Simulation summary

InGaZnO4 [P2/m], silicon replacing gallium next to an oxygen self-interstitial, Ga and Zn ordered in rows, charge +1, C1 but nearly Cs symmetry, local vibrational mode: the highest of 4, mainly a stretch of O-O / RPBE at r²SCAN's lattice (remark: its lab check passed, but had no case like this) / harm. freq.: 973 1/cm
α-cristobalite SiO2(101) with 4.9 single silanols per nm², C atom (in a molecule with no bond to the surface; bonded to 4 C) of intact adsorbed tBuCOOH, coverage 0.61 per nm² / r²SCAN on r²SCAN+rVV10 geometries / ground-state q_Bader(C): 0.09 e / Bader charge of C with the core hole (hole charge included): -1.00 e / increase in the adsorbate's Bader electron population with the core hole (an overestimate of the charge transfer): 0.06
gas-phase reaction Ta(CH3)3Cl2 → Ta(CH3)3Cl + Cl / r²SCAN-D4//PBE0-D3(BJ) (remark: not checked against measurements) / heat of reaction, ΔH, at 298 K: 431.7 kJ/mol
the reaction Ru(PhEt)* → Ru* + PhEt* on Ru(10-11), PhEt: ethylbenzene / rev-vdW-DF2 (remark: this method missed its lab check; close to its periodic image, so may depend on the cell's size; DFT didn't follow the whole path) / activation barrier relative to the adsorbed reactant: 0.99 eV
fluorine substituting for oxygen in amorphous indium gallium zinc oxide (In:Ga:Zn = 1:3:2), Fermi level at E_c, reference states 1/2 F2 and 1/2 O2, first shell of the O site before defect formation: Ga 1.85 Å, In 2.06 Å, In 2.12 Å, Zn 2.47 Å / r²SCAN (remark: a learned potential made the glass; not checked against measurements; one site in one model; the ion has left its site, so it's more like an interstitial near a neutral vacancy) / charged-state formation energy (q = -1): 0.84 eV
TiF4 adsorbed on hydroxylated monoclinic ZrO2(-111), with 4.5 bridging OH per nm², coverage 0.75 per nm², intact / r²SCAN+rVV10 (remark: a bond of the surface opens) / shortest bond from adsorbate F to surface Zr: 2.18 angstrom / shortest bond from adsorbate Ti to surface O: 1.99 angstrom / minimum H-bond length, surface O-H···F (H···acceptor distance): 1.72 angstrom / largest Ti-F bond length change upon adsorption: 0.190 angstrom
3R-MoS2 [R3m], Cl on S's site, on the 3a site with 3 Mo neighbours at a mean 2.40 Å / HSE06 (remark: this method missed its lab check) / maximum stable charge state, q_max: 1 e
initially bare m-HfO2(-111) at an oxygen replacement density of 1.5 nm⁻², with 2 Br taking the place of each O, A = 1.31 nm² per surface cell / r²SCAN+rVV10 (remark: from a provisional projection) / mean ICOHP per Br-Hf bond, added Br with 2 Hf neighbors: -2.76 eV / avg. Br-Hf bond order from ICOBI, added Br on 2 Hf: 0.47
bare Si0.5Ge0.5(100) slab whose surface dimers are buckled with p(2×2) periodicity, reaction PH2(tBu) → PH(tBu)* + H* (PH2(tBu) = (tert-butyl)phosphine), in-plane cell area 1.22 nm², pressure of the gas 10 Pa / transition-state theory on optB88-vdW//r²SCAN+rVV10 (remark: r2SCAN+rVV10 missed its lab check on sticking probabilities; a lower path may exist; one random arrangement of the alloy; the product can fall back, so it assumes a further step that takes 1 s) / log10(net TOF / s⁻¹) at 150 °C, without competing reactions: 1.8 / log10(net TOF / s⁻¹) at 250 °C, without competing reactions: 1.4 / log10(net TOF / s⁻¹) at 350 °C, without competing reactions: 0.2 / log10(net TOF / s⁻¹) at 450 °C, without competing reactions: -1.6
NH2/NH-terminated β-Si3N4(0001) (6.0 NH2/nm², 6.0 NH/nm²), etch step (*N)2(*NH)Si(OH) + HCOOH(g) → (*N)(*NH)Si(OCHO)(OH) + *NH (HCOOH breaking the Si-N back bond (to *N)), 1.50 nm² slab model / HSE06-D3(BJ)//r²SCAN+rVV10 / theoretical pre-reaction bandgap of the thin slab with surface states: 4.39 eV / slab HOMO energy vs. vacuum before the reaction step: -5.08 eV / E_LUMO (slab, before reaction, vs. vacuum): -0.69 eV / theoretical gap between the highest occupied and lowest unoccupied levels of the thin slab with adsorbed products, including surface states: 4.44 eV
ordered PtCd0.5Zn0.5 [P4/mmm], monocrystalline, zero surface specularity, mean over crystallographic orientations / r²SCAN with spin–orbit coupling + a Boltzmann size-effect model (remark: not checked against measurements; its bulk resistivity comes from a calculation that missed its lab check) / resistivity at 295 K for a film thickness of 5 nm: 14.2 micro-ohm cm / resistivity at 295 K for a film thickness of 10 nm: 9.52 micro-ohm cm / resistivity at 295 K for a film thickness of 20 nm: 6.89 micro-ohm cm / resistivity at 295 K for a film thickness of 50 nm: 5.12 micro-ohm cm
gaseous Si(OH)(OEt)⁺, doublet, cation of: ethoxo(hydroxo)silicon / ωB97X-D3(BJ) / minimum center–ligand bond length r(Si–O): 1.562 angstrom / longest center-to-ligand Si–O distance: 1.586 angstrom / θ_O-Si-O: 116 °
a rearranged form of bare C54-TiSi2(001), after adsorbing 23.0 H per nm², 1.57 nm² cell / r²SCAN+rVV10 (remark: a rebuilt layer, which a real surface needn't reach; from a provisional projection) / mean ICOHP of the intact back bonds to Si, Ti before the modification (surface Si bonded to 3 H of the added atoms): -2.52 eV / mean ICOHP of the intact back bonds to Si, Ti after the modification (surface Si bonded to 3 H of the added atoms): -1.64 eV
a shorted capacitor of polar (Pca21) Hf0.5Zr0.5O2 (001) between Mo(110) electrodes, 8 cation planes thick, ordered alloy, bcc Mo strained to fit the film, abrupt single-domain model, polarization counted from cubic fluorite, with 1/2 H added for each outermost cation at its top interface, polarized toward the top interface / HSE06 band edges on the r²SCAN+rVV10 line-up (remark: this method missed its lab check) / Schottky barrier for electrons Φ_Bn (P away from the contact): 2.12 eV / conduction-band offset from the electrode Fermi level (P toward the interface): 2.24 eV / hole Schottky barrier height with polarization pointing away from the interface: 3.65 eV / E_F − E_V at the interface that the polarisation points towards: 3.53 eV
entrance-channel complex of the gas-phase SiH2I2 + Al(C2H5)3 → SiHI2CH2CH3 + AlH(C2H5)2 exchange reaction, spin singlet / PBE0-D3(BJ)//ωB97X-D3(BJ) (remark: not checked against measurements) / enthalpy at 298 K with respect to the infinitely separated reactants: -32.4 kJ/mol
the gas-phase protolysis InF3 + HCOOH → In(HCOO)F2 + HF / CCSD(T)//ωB97X-D3(BJ) / reaction enthalpy ΔH_r (298 K): -74.5 kJ/mol
ZrO2 (polar orthorhombic, Pca2_1) co-doped with Ga on 6.25% and Sc on 6.25% of cation sites, with charge-compensating vacancies on 3.12% of the O sublattice, 0 GPa, Zr28Ga2Sc2O62 quasirandom supercell, single configuration / PBEsol (remark: the polar phase is strongly distorted; linear only in small fields) / direction-averaged clamped-strain static permittivity: 32.7 / low-frequency dielectric constant along [100], the long axis, at constant strain: 22.2 / clamped static relative permittivity along b: 30.1 / static dielectric constant parallel to the polarization axis c at constant strain: 45.9
gas-phase dissociative ionization e⁻ + SbH2(OEt) → SbH2⁺ + OEt + 2 e⁻ / B2GP-PLYP-D3(BJ)//ωB97X-D3(BJ) (remark: not checked against measurements; a structure keeps a stray imaginary mode) / E_th (thermochemical, 0 K): 11.37 eV
SiH(ads) on SiCl-precovered Rh(111) with a SiCl areal density of 7.0 × 10^14 cm⁻², lateral cell area: 1.01 nm² / RPBE//rev-vdW-DF2 (remark: the same calculation in rev-vdW-DF2 missed its lab check on clean surfaces) / energy of formation from SiH4(g) and H2(g): -1.08 eV / change in adsorbate binding energy from the clean surface (positive = weakened, negative = strengthened): 0.31 eV
Cl/Si(001)-(2×1) with rebonded SB-type steps, reaction SiH2(g) + Cl* → SiH2Cl* (insertion in a surface bond) at a surface Si atom that is rebonded to a step, lateral cell area of 4.73 nm² / RPBE//r²SCAN+rVV10 (remark: not checked against measurements; a higher saddle may lie on the way) / energy barrier measured from the adsorbed state: 1.10 eV
carbon-doped oxide (SiCOH) with two CH3 for every three Si (amorphous Si27C18O45H54 model), reaction Si-O + H2O → Si-OH + H-O of one molecule with one Si-O bond, a single typical 1.61 Å bond between the attacked Si (bound to 4 O) and the leaving O (bound to 2 Si, bond angle 145°) / r²SCAN on r²SCAN+rVV10 geometries (remark: barely checked against measurements; the glass is a bond-switching model; probably about 0.2 eV too low, to judge by coupled cluster on molecules) / transition-state energy relative to the gas-phase molecule and pristine glass: 1.50 eV / ΔE‡ relative to the molecule's lowest minimum beside the bond: 1.84 eV
the gas-phase dissociation InClI2⁻ → InClI⁻ + I / ωB97M-V//ωB97X-D3(BJ) (remark: not checked against measurements) / dissociation energy D_0: 1.66 eV
amorphous Ga-Zn oxide (Ga:Zn = 1:5), Zn atom (bonded to 4 O; 2.73 Å from the defect) at interstitial H (charge +1; as a hydroxyl; nearest metals Zn at 2.3 Å, Zn at 2.4 Å, Zn at 2.5 Å, Zn at 2.7 Å and Zn at 3.0 Å) / HSE06 on r²SCAN geometries (remark: such values missed their lab check; a learned potential made the glass) / ⁶⁷Zn quadrupolar coupling constant C_Q: 18.2 MHz
reaction AlCpI* → Al(Cp)* + I* on Al/Co-terminated CoAl(110) / harmonic transition-state theory on r²SCAN+rVV10//rev-vdW-DF2 (remark: the same calculation in rev-vdW-DF2 missed its lab check on barriers; close to its periodic image, so may depend on the cell's size; an earlier saddle may be higher; the slab's lower magnetic state isn't used) / log₁₀ of the forward rate constant k_f (s⁻¹) at 200 °C: 7.7 / log₁₀ of the forward rate constant k_f (s⁻¹) at 300 °C: 8.4 / log₁₀ of the forward rate constant k_f (s⁻¹) at 400 °C: 9.0 / log₁₀(k_−1/s⁻¹), reverse step, per site with θ = 1 for each reacting adsorbate, T = 300 °C: 4.9
reaction Al(N(CH3)2)(acac)* → Al(acac)* + N(CH3)2* on Al-terminated θ-CuAl2(001), acac: acetylacetonate / harmonic transition-state theory on rev-vdW-DF2 (remark: this method missed its lab check on barriers; the surface itself rearranges) / log₁₀(k_−1/s⁻¹), reverse step, per site with θ = 1 for each reacting adsorbate, T = 300 °C: 9.1
V2CAs [P63/mmc], r2SCAN-relaxed structure / PBEsol + Boltzmann transport with a constant mean free path (remark: the same calculation in r2SCAN missed its lab check) / low-field Hall coefficient R_0 for H ∥ a at T = 295 K: -0.823 ×10⁻¹⁰ m³/C / 295 K low-field ordinary Hall coefficient (B along c, electrons negative, holes positive): -3.17 ×10⁻¹⁰ m³/C / ordinary Hall coefficient R_0 in the weak-field limit at 295 K, averaged over directions (negative for electron-like carriers): -1.60 ×10⁻¹⁰ m³/C
IrO(OH) + O channel of gas-phase IrO2(OH) dissociation / CCSD(T)//ωB97X-D3(BJ) (remark: not checked against measurements; some of this molecule's thresholds have a large triples correction) / D_0: 4.52 eV
CH2(ads) on CO-precovered Ir(111) with a CO areal density of 7.8 × 10^14 cm⁻², lateral cell area: 1.03 nm² / RPBE//rev-vdW-DF2 (remark: the same calculation in rev-vdW-DF2 missed its lab check on clean surfaces; the layer rearranges into a higher form than its reference, and a lower one may exist) / energy of formation from CH4(g) and H2(g): 1.82 eV
2-atom Ir cluster on bare bixbyite In2O3(111), lowest-energy structure found, surface reactions included / rev-vdW-DF2 (remark: the same calculation in r2SCAN+rVV10 missed its lab check; it reacts with the surface, and a lower structure may well be missing) / energy per atom to break the cluster up completely into isolated adatoms on the surface: 0.46 eV / energy per metal atom referenced to the bulk phase of the metal: 2.43 eV / binding energy per atom relative to free atoms (positive = bound): 5.28 eV
Ruddlesden-Popper Sr2TiO4, (001) film clamped to the lattice of SrVO3, space group I4/mmm, the ideal Ruddlesden-Popper cell's axes a ≤ b / PBEsol (remark: the same calculation in PBEsol on the r2SCAN+rVV10 structure missed its lab check) / aa component of the electronic dielectric tensor: 5.18 / ε_∞ along b: 5.18 / optical permittivity ε_∞ along c: 4.80
β-Ga2O3 [C2/m], interstitial As, in the lowest form on its migration path / r²SCAN (remark: a rival form or path lies close; not checked against measurements) / lowest principal value of the force dipole tensor at defect charge q = +3, Fermi level at the top of the valence band (positive when it dilates the crystal): 21.3 eV / middle eigenvalue of the elastic dipole tensor, charge state +3, E_F at the valence band maximum (positive for lattice expansion): 22.8 eV / highest elastic dipole principal value for the defect with charge +3, Fermi level at the top of the valence band (expansion positive): 25.6 eV
wz-Al0.75Sc0.25N:Mg,Zr with 8.33% Mg and 8.33% Zr as percentages of all cation sites, 0 GPa, Al28Sc12Zr4Mg4N48 quasirandom supercell, single configuration / PBEsol / open-circuit longitudinal sound velocity along the c axis: 7.99 km s⁻¹